Simulation summary

Calculations on WTiS4 (Imma, #74) with PET-OMAD-S (machine-learned potential) yield a ΔHf of -0.9 eV/atom.

Calculations on SrRuO3 (I4/mcm, #140) with r2SCAN meta-GGA (remark: doubtful: it includes the strain energy of another functional's geometry) yield a ΔHf of -2.1 eV/atom.

With DFT (PBEsol), we obtain for BaSr2Ti2SnO9 (P3m1) a ΔHf of -2.9 eV/atom.

With DFT (PBEsol), we obtain for In2GaAl2As5 (Cm, #8) a ΔHf of -0.3 eV/atom.

With PET-OMAD-S (machine-learned potential), we obtain for Sr3Zn6SbAs5 (P31m, #157) a ΔHf of -0.6 eV/atom.

Calculations on In2Ga4P3As3 (Cm, #8) with DFT (PBE) yield a ΔHf of -0.3 eV/atom.

With DFT (PBE), we obtain for HfZrTi4N6 (Pm, #6) (remark: doubtful: it includes the strain energy of another functional's geometry) a ΔHf of -1.7 eV/atom.

With PBE+D3(BJ), we obtain for NbWMoS6 (Cm, #8) a ΔHf of -1.1 eV/atom.